DFT results

When phosphorus replacing one host atom in the outermost plane of the ruthenium (10-11) surface is calculated with r2SCAN+rVV10 on rescaled rev-vdW-DF2 geometries (remark: the same calculation in rev-vdW-DF2 missed its lab check on pure metals), the energy change on replacing one ruthenium atom with phosphorus drawn from gaseous PH3 less 3/2 H2, the removed atom going to solid ruthenium is -2.14 eV and the impurity segregation energy, E(this site) − E(same site type 4.4 Å deep) is -2.49 eV.
We ran PBEsol on r2SCAN geometries on Ga-for-Ti substitution in amorphous Ru50Ti50 (averaged over the different sites) (remark: not checked against measurements; a learned potential made the glass; only 1 site gave a value) and found that its substitutional formation energy referenced to bulk Ga and bulk Ti is -0.01 eV.
We ran r2SCAN on Nb-for-Ti substitution in amorphous Ti42Si8N50 (averaged over the different sites) (remark: not checked against measurements; a learned potential made the glass) and found that its substitutional formation energy referenced to bulk Nb and bulk Ti is 1.19 eV.
When Al/Co-terminated CoAl(110) with one Co atom 0.2 Å below the surface replaced by Ir is calculated with r2SCAN+rVV10 on rescaled rev-vdW-DF2 geometries (remark: the same calculation in rev-vdW-DF2 missed its lab check on pure metals; the slab may have a lower magnetic state), the energy to replace one cobalt atom with iridium, using solid iridium and ferromagnetic solid cobalt as reservoirs is -1.29 eV and the impurity segregation energy, E(this site) − E(same site type 4.1 Å deep) is -0.42 eV.
We ran RPBE on rescaled rev-vdW-DF2 geometries on Si/Ti-terminated Ti5Si3(0001) with one Si atom 5.1 Å below the surface replaced by Rh (remark: the same calculation in rev-vdW-DF2 missed its lab check on pure metals) and found that its reaction energy ΔE for host + Rh(s) → Rh-substituted host + Si(s) is 1.07 eV.
We ran RPBE on rescaled rev-vdW-DF2 geometries on I-for-Ti substitution at one site 2.2 Å below the TiN(100) surface (remark: the same calculation in rev-vdW-DF2 missed its lab check on pure metals; run without spin, though it may be magnetic; metastable, as the impurity lies over 1 eV lower away from the site) and found that its formation energy of substitutional I on the Ti site relative to HI(g) − 1/2 H2(g) and Ti(s) is 12.35 eV and its impurity segregation energy, E(this site) − E(same site type 4.2 Å deep) is 0.77 eV.
When the ZrSi2(021) slab with one S atom substituted at the Zr site 1.1 Å below its Si-terminated surface (axes c < a < b, S relaxes off the site) is calculated with rev-vdW-DF2 (remark: this method missed its lab check on pure metals; metastable, as the impurity lies lower away from the site), the substitution energy of S for Zr (S referenced to gas-phase H2S minus H2, Zr to solid Zr) is 2.35 eV and the impurity segregation energy, E(this site) − E(same site type 4.6 Å deep) is -1.50 eV.
When Ag substituting for one Ni atom 5.2 Å beneath the (100) surface of ferromagnetic Ni is calculated with r2SCAN+rVV10 on rescaled rev-vdW-DF2 geometries (remark: the same calculation in rev-vdW-DF2 missed its lab check on pure metals), the energy to replace one nickel atom with silver, using solid silver and ferromagnetic solid nickel as reservoirs is 1.28 eV.
We ran RPBE on rescaled rev-vdW-DF2 geometries on S in place of one Si atom 5.1 Å below the Si-terminated C49-TiSi2(021) surface (axes a < c < b) (remark: the same calculation in rev-vdW-DF2 missed its lab check on pure metals; the real surface would probably be partly covered by its own adatoms) and found that its substitution energy of S for Si (S referenced to gas-phase H2S minus H2, Si to solid Si) is 1.00 eV.
When Pd-for-Ta substitution in amorphous TaB2 (averaged over the different sites) is calculated with PBEsol on r2SCAN geometries (remark: not checked against measurements; a learned potential made the glass), the substitutional formation energy referenced to bulk Pd and bulk Ta is 1.74 eV.
We ran PBEsol on r2SCAN geometries on Li-for-Ta substitution in amorphous Ir45Ta55 (averaged over the different sites) (remark: not checked against measurements; a learned potential made the glass; only 2 sites gave a value) and found that its substitutional formation energy referenced to bulk Li and bulk Ta is 0.83 eV.
When Na-for-Ru substitution in amorphous Ru70Ta30 (averaged over the different sites) is calculated with PBEsol on r2SCAN geometries (remark: not checked against measurements; a learned potential made the glass), the substitutional formation energy referenced to bulk Na and bulk Ru is 2.87 eV.
When Re-for-Ta substitution in amorphous Ni50Ta50 (averaged over the different sites) is calculated with PBEsol on r2SCAN geometries (remark: not checked against measurements; a learned potential made the glass; only 2 sites gave a value), the substitutional formation energy referenced to bulk Re and bulk Ta is -0.17 eV.
When the NbSi2(10-12) slab with one Pd atom substituted at the Nb site 1.2 Å below its Si-terminated surface is calculated with r2SCAN+rVV10 on rescaled rev-vdW-DF2 geometries (remark: the same calculation in rev-vdW-DF2 missed its lab check on pure metals), the reaction energy ΔE for host + Pd(s) → Pd-substituted host + Nb(s) is 0.67 eV and the impurity segregation energy, E(this site) − E(same site type 4.1 Å deep) is -1.31 eV.
We ran rev-vdW-DF2 on Ni/Si-terminated NiSi(010) with one Si atom 3.3 Å below the surface replaced by Sn (indexed with b < a < c) (remark: this method missed its lab check on pure metals) and found that its E_f(Sn_Si) with μ_Sn from solid α-Sn and μ_Si from solid Si is 1.20 eV and its impurity segregation energy, E(this site) − E(same site type 5.0 Å deep) is -0.11 eV.
We ran BEEF-vdW on rescaled rev-vdW-DF2 geometries on substitutional Cu at a site 2.2 Å below the Ti(0001) surface (remark: the same calculation in rev-vdW-DF2 missed its lab check on pure metals; magnetic, but relaxed without spin) and found that its reaction energy ΔE for host + Cu(s) → Cu-substituted host + Ti(s) is 0.26 eV and its impurity segregation energy, E(this site) − E(same site type 4.5 Å deep) is 0.17 eV.
We ran r2SCAN on Pd-for-Ta substitution in amorphous Ta75Si25 (averaged over the different sites) (remark: not checked against measurements; a learned potential made the glass) and found that its substitutional formation energy referenced to bulk Pd and bulk Ta is -0.33 eV.
When Br substituting for one Al atom at a depth of 2.9 Å in Al-terminated NiAl(100) is calculated with RPBE on rescaled rev-vdW-DF2 geometries (remark: the same calculation in rev-vdW-DF2 missed its lab check on pure metals; the clean slab may be magnetic; run without spin, though it may be magnetic), the formation energy of substitutional Br on the Al site relative to HBr(g) − 1/2 H2(g) and Al(s) is 4.55 eV.
We ran PBEsol on r2SCAN geometries on Sb-for-W substitution in amorphous WSi2 (averaged over the different sites) (remark: not checked against measurements; a learned potential made the glass) and found that its substitutional formation energy referenced to bulk Sb and bulk W is 2.83 eV.
We ran RPBE on rescaled rev-vdW-DF2 geometries on the ScSi(010) slab with one Ag atom substituted at the Si site 2.1 Å below its Sc-terminated surface (lattice constants c < a < b) (remark: the same calculation in rev-vdW-DF2 missed its lab check on pure metals) and found that its reaction energy ΔE for host + Ag(s) → Ag-substituted host + Si(s) is 1.53 eV and its impurity segregation energy, E(this site) − E(same site type 5.4 Å deep) is -0.17 eV.
We ran RPBE on rescaled rev-vdW-DF2 geometries on substitutional Rh on the Si site 3.5 Å below the Ni-terminated δ-Ni2Si(100) surface (indexed with b < a < c) (remark: the same calculation in rev-vdW-DF2 missed its lab check on pure metals; the clean slab may be magnetic) and found that its reaction energy ΔE for host + Rh(s) → Rh-substituted host + Si(s) is 2.37 eV.
We ran RPBE on rescaled rev-vdW-DF2 geometries on S in place of one Si atom in the top plane of the Si/Ti-terminated TiSi(210) surface (axes b < c < a) (remark: the same calculation in rev-vdW-DF2 missed its lab check on pure metals) and found that its substitution energy of S for Si (S referenced to gas-phase H2S minus H2, Si to solid Si) is -1.01 eV and its impurity segregation energy, E(this site) − E(same site type 5.0 Å deep) is -1.74 eV.
We ran PBEsol on r2SCAN geometries on Hf-for-Ru substitution in amorphous Ru50Ti50 (averaged over the different sites) (remark: not checked against measurements; a learned potential made the glass) and found that its substitutional formation energy referenced to bulk Hf and bulk Ru is 0.54 eV.
When one niobium atom replacing silicon 4.2 Å into CsCl-type RuSi from the (110) facet terminated by ruthenium and silicon is calculated with RPBE on rescaled rev-vdW-DF2 geometries (remark: the same calculation in rev-vdW-DF2 missed its lab check on pure metals), the reaction energy ΔE for host + Nb(s) → Nb-substituted host + Si(s) is 0.60 eV.
When Hf-for-Zr substitution in amorphous ZrB2 (averaged over the different sites) is calculated with PBEsol on r2SCAN geometries (remark: not checked against measurements; a learned potential made the glass), the substitutional formation energy referenced to bulk Hf and bulk Zr is 0.09 eV.
When substitutional Rh at a site 2.3 Å below the Pt(111) surface is calculated with r2SCAN+rVV10 on rescaled rev-vdW-DF2 geometries (remark: the same calculation in rev-vdW-DF2 missed its lab check on pure metals), the reaction energy ΔE for host + Rh(s) → Rh-substituted host + Pt(s) is -0.06 eV and the impurity segregation energy, E(this site) − E(same site type 4.6 Å deep) is 0.00 eV.
We ran r2SCAN+rVV10 on rescaled rev-vdW-DF2 geometries on Ir in place of one W atom 3.1 Å below the Si-terminated tetragonal WSi2(112) surface (remark: the same calculation in rev-vdW-DF2 missed its lab check on pure metals) and found that its reaction energy ΔE for host + Ir(s) → Ir-substituted host + W(s) is -0.18 eV and its impurity segregation energy, E(this site) − E(same site type 5.1 Å deep) is -0.28 eV.
When N-terminated ε-TaN(10-11) with one Ta atom 3.3 Å below the surface replaced by Ga is calculated with r2SCAN+rVV10 on rescaled rev-vdW-DF2 geometries (remark: the same calculation in rev-vdW-DF2 missed its lab check on pure metals), the energy change on replacing one tantalum atom with gallium drawn from gaseous GaH3 less 3/2 H2, the removed atom going to solid tantalum is 1.98 eV.
When Zn in place of one Al atom in the top plane of the Al/Ru-terminated RuAl(110) surface is calculated with r2SCAN+rVV10 on rescaled rev-vdW-DF2 geometries (remark: the same calculation in rev-vdW-DF2 missed its lab check on pure metals; the slab may have a lower magnetic state), the reaction energy ΔE for host + Zn(s) → Zn-substituted host + Al(s) is 1.29 eV and the impurity segregation energy, E(this site) − E(same site type 4.2 Å deep) is -0.43 eV.
When a single Ti-for-Mo substitution 4.6 Å deep in the Mo/Si-terminated (110) slab of tetragonal MoSi2 is calculated with RPBE on rescaled rev-vdW-DF2 geometries (remark: the same calculation in rev-vdW-DF2 missed its lab check on pure metals), the reaction energy ΔE for host + Ti(s) → Ti-substituted host + Mo(s) is 0.37 eV.
When Re-for-W substitution in amorphous W2C (averaged over the different sites) is calculated with RPBE on r2SCAN geometries (remark: not checked against measurements; a learned potential made the glass), the substitutional formation energy referenced to bulk Re and bulk W is 0.25 eV.
When silver replacing one host atom in the outermost plane of the molybdenum (111) surface is calculated with r2SCAN+rVV10 on rescaled rev-vdW-DF2 geometries (remark: the same calculation in rev-vdW-DF2 missed its lab check on pure metals), the reaction energy ΔE for host + Ag(s) → Ag-substituted host + Mo(s) is -0.12 eV and the impurity segregation energy, E(this site) − E(same site type 5.2 Å deep) is -2.47 eV.